DFT results

When Al5/W(110) (energetically best mounded or standing shape) is calculated with r2SCAN+rVV10, the shortest Al-Al bond length in the cluster is 2.55 Å, the minimum distance to surface W atoms is 2.52 Å, the Hirshfeld-partitioned net spin moment on the supported cluster is 0.0 Bohr magnetons and the cluster–support adhesion energy, E_adh (gas-phase cluster fixed in the adsorbed geometry as reference, positive for binding) is 13.10 eV.

When a cluster of 4 Al atoms on the bare ZrN(100) surface (energetically best mounded or standing shape) is calculated with r2SCAN+rVV10, the shortest Al-Al bond length in the cluster is 2.63 Å, the minimum distance to surface N atoms is 2.00 Å, the Bader net charge on the supported cluster (positive = electron-deficient) is 0.25 e, the Hirshfeld-partitioned net spin moment on the supported cluster is 0.0 Bohr magnetons and the cluster–support adhesion energy, E_adh (gas-phase cluster fixed in the adsorbed geometry as reference, positive for binding) is 8.15 eV.

We ran r2SCAN+rVV10 on 6-atom Al cluster on α-cristobalite SiO2(101) with 4.9 F per 100 Å² (most stable flat-lying geometry) (remark: the flat form isn't level) and found that its shortest Al-Al bond length in the cluster is 2.48 Å, its minimum distance to surface F atoms is 3.02 Å, its Hirshfeld-partitioned net spin moment on the supported cluster is 0.1 Bohr magnetons and its cluster–support adhesion energy, E_adh (gas-phase cluster fixed in the adsorbed geometry as reference, positive for binding) is 0.47 eV.

We ran DFT (PBEsol) on Al_2/TiN(111)-Ti (clean surface, Ti-terminated) (most stable flat-lying geometry) (remark: the program warned about an electronic state; the slab's magnetism may be an artefact) and found that its shortest Al-Al bond length in the cluster is 2.57 Å, its minimum distance to surface Ti atoms is 2.54 Å, its Bader net charge on the supported cluster (positive = electron-deficient) is -0.84 e, its Hirshfeld-partitioned net spin moment on the supported cluster is 0.0 Bohr magnetons and its cluster–support adhesion energy, E_adh (gas-phase cluster fixed in the adsorbed geometry as reference, positive for binding) is 6.31 eV.